Ru self-diffusion along the Σ7 (21-30)[0001] symmetric tilt grain boundary in hcp Ru was studied in r²SCAN (remark: this method missed its lab check), where its E_m of the Ru vacancy along [0001] equals 1.17 eV, its E_m of the Ru vacancy along [45̄10] equals 1.95 eV and its self-interstitial migration barrier along [0001] (Ru) equals 0.74 eV. Ru self-diffusion along the coincidence interface of Ru(0001) with TiN(001) (16:11 coincidence cell, rotation angle 4.3°, TiN strained by 3.1% and -0.2%) was studied in r²SCAN (remark: this method missed its lab check; an idealized interface), where its E_m of the Ru vacancy along [21̄1̄0] equals 1.98 eV, its E_m of the Ru vacancy along [011̄0] equals 1.98 eV, its self-interstitial migration barrier along [21̄1̄0] (Ru) equals 0.99 eV and its self-interstitial migration barrier along [011̄0] (Ru) equals 0.99 eV.